{"compound": "scheelite LuNbO4", "space_group": "I41/a", "system": "(001) surface, ending in 2 O over LuNb, from the bulk band edges", "method": "r²SCAN", "ionization potential (IP) [eV]": 7.84}
{"compound": "Ta1.5Fe0.5B", "space_group": "I4/mcm", "system": "random alloy", "method": "r²SCAN", "remark": "The cell didn't keep the structure that is given, since the atoms of one kind of site moved 0.27 Å together, so its values are those of a distorted form", "average sphere-integrated spin moment magnitude per Fe atom [Bohr magnetons]": 2.43}
{"compound": "Cu4CdZnSn2S8", "space_group": "P-42m", "system": "Al on Sn's site, site 1c at 0 0 0.5", "method": "HSE06", "(0/-1) acceptor level above the valence band [eV]": 0.06, "(0/-1) acceptor level below the conduction band [eV]": 1.07}
{"compound": "PbF2", "space_group": "Fm-3m", "system": "(110) surface, ending in PbF2 over PbF2", "method": "r²SCAN", "lowest empty surface level below the bottom of the conduction band [eV]": 0.16, "average surface stress (fxx + fyy)/2 (positive in tension) [N/m]": 0.4}
{"compound": "PtGaO2 (platinum gallium oxide)", "space_group": "R-3m, No. 166", "system": "(10-11) facet, outermost layer a half layer of Pt, subsurface O", "method": "r²SCAN", "vacuum work function [eV]": 5.80}
{"compound": "Ti2.5V2.5Se4", "space_group": "I4/m, No. 87", "system": "randomly mixed alloy", "method": "r²SCAN", "mean atomic volume [A^3/atom]": 18.6}
{"compound": "AlSr2GeP", "space_group": "P21/m, No. 11", "system": "vacancy on the aluminum sublattice, growth conditions giving the lowest defect formation energy", "method": "r2SCAN+rVV10 with HSE06 band edges", "formation energy in the +2 charge state with the Fermi level at the valence band maximum [eV]": 1.12, "formation energy in the +1 charge state with the Fermi level at the valence band maximum [eV]": 0.92, "formation energy in the 0 charge state with the Fermi level at the valence band maximum [eV]": 1.58, "formation energy in the -1 charge state with the Fermi level at the valence band maximum [eV]": 2.52}
{"compound": "LaCo5P3 (lanthanum cobalt phosphide)", "space_group": "Cmcm, No. 63", "system": "(001) facet, outermost layer Co, subsurface Co and P and, on the other side, outermost layer LaP, subsurface Co", "method": "r²SCAN", "mean E_surf [J m⁻²]": 1.79, "mean direction-averaged surface stress (tensile positive) [N/m]": 0.1}